Compound & Theory & Remark & Result \\
\hline
largely disordered CaOs on amorphous HfO2 & DFT-r2SCAN & a learned potential made the glass; this method failed its lab check & EWF 3.436 eV \\
crystalline NbC/a-Al$_{2}$O$_{3}$ interface & DFT-r2SCAN & a learned potential made the glass; this method failed its lab check & EWF 4.055 eV \\
crystalline Rh on amorphous Al2O3 & DFT-r2SCAN & a learned potential made the glass; this method failed its lab check & EWF 5.051 eV \\
crystalline Ti$_{3}$Ir/a-HfO$_{2}$ interface, with 7 O/nm² at the interface & DFT-r2SCAN & a learned potential made the glass; this method failed its lab check & EWF 3.907 eV \\
crystalline W on amorphous HfSiO4 with 7 O/nm² between them & DFT-r2SCAN & a learned potential made the glass; this method failed its lab check & EWF 4.582 eV \\
crystalline MoNbN$_{2}$/a-Al$_{2}$O$_{3}$ interface & DFT-r2SCAN & a learned potential made the glass; this method failed its lab check & EWF 3.675 eV \\
largely disordered CaIr/a-HfO$_{2}$ interface & DFT-r2SCAN & a learned potential made the glass; this method failed its lab check & EWF 3.339 eV \\
Mo$_{3}$Ta/a-SiO$_{2}$ interface & DFT-r2SCAN & a learned potential made the glass & EWF 3.967 eV; metal work function after separation from the dielectric 4.026 eV \\
Nb$_{3}$Ba/a-SiO$_{2}$ interface & DFT-r2SCAN & a learned potential made the glass & EWF 2.950 eV; metal work function after separation from the dielectric 2.250 eV; rigid work of separation 2.575 J m-2 \\
crystalline HfNbN$_{2}$/a-HfSiO$_{4}$ interface, with 4.5 O/nm² at the interface & DFT-r2SCAN & a learned potential made the glass; this method failed its lab check & EWF 4.678 eV \\
Pb$_{3}$Ni/a-Al$_{2}$O$_{3}$ interface & DFT-r2SCAN & a learned potential made the glass; this method failed a lab check: effective work function on HfO₂ & EWF 4.110 eV \\
largely disordered Ru$_{3}$Lu/a-HfO$_{2}$ interface, with 2 O/nm² at the interface & DFT-r2SCAN & a learned potential made the glass; this method failed its lab check & EWF 3.991 eV \\
crystalline V$_{3}$Hf/a-HfO$_{2}$ interface, with 7 O/nm² at the interface & DFT-r2SCAN & a learned potential made the glass; this method failed its lab check & EWF 3.631 eV \\
Sr$_{3}$Ru/a-ZrO$_{2}$ interface & DFT-r2SCAN & a learned potential made the glass; this method failed a lab check: effective work function on HfO₂ & EWF 3.556 eV \\
crystalline Ta$_{3}$Tc/a-ZrO$_{2}$ interface, with 2 O/nm² at the interface & DFT-r2SCAN & a learned potential made the glass; this method failed its lab check & EWF 3.885 eV \\
CoIr/a-HfO$_{2}$ interface & DFT-r2SCAN & a learned potential made the glass; this method failed a lab check: effective work function on HfO₂ & EWF 4.596 eV \\
V3Sr on amorphous SiO2 & DFT-r2SCAN & a learned potential made the glass & EWF 2.881 eV; metal work function after separation from the dielectric 2.448 eV; rigid work of separation 2.382 J m-2 \\
Ru$_{3}$Zn/a-Al$_{2}$O$_{3}$ interface & DFT-r2SCAN & a learned potential made the glass; this method failed a lab check: effective work function on HfO₂ & EWF 4.345 eV \\
largely disordered Zr$_{3}$Cr/a-Al$_{2}$O$_{3}$ interface, with 7 O/nm² at the interface & DFT-r2SCAN & a learned potential made the glass; this method failed its lab check & EWF 3.408 eV \\
BaLu/a-Al$_{2}$O$_{3}$ interface & DFT-r2SCAN & a learned potential made the glass; this method failed a lab check: effective work function on HfO₂ & EWF 3.213 eV \\
Ru3In on amorphous Al2O3 & DFT-r2SCAN & a learned potential made the glass; this method failed a lab check: effective work function on HfO₂ & EWF 4.209 eV \\
Al$_{3}$Hf/a-SiO$_{2}$ interface & DFT-r2SCAN & a learned potential made the glass & EWF 3.973 eV; metal work function after separation from the dielectric 4.173 eV; rigid work of separation 0.817 J m-2 \\
BaZr/a-HfO$_{2}$ interface & DFT-r2SCAN & a learned potential made the glass; this method failed a lab check: effective work function on HfO₂ & EWF 3.285 eV \\
crystalline Nb$_{3}$Ti/a-ZrO$_{2}$ interface, with 7 O/nm² at the interface & DFT-r2SCAN & a learned potential made the glass; this method failed its lab check & EWF 3.688 eV \\